HSE06 with r2SCAN's spin-orbit shift predicts that the 2D heterostructure PtSSe/PbI₂ has a calculated lower sheet's gap of 2.54 eV and a calculated upper sheet's gap of 2.11 eV.
DFT (r2SCAN) gives TiSi₂ in contact with InAlP₂ (110) an interface energy of 1.06 J/m².